First-principles data

With HSE, we obtain for As2 K1 La1 Li2 (No. 164) a theoretical VBM–CBM gap of 1.46 eV.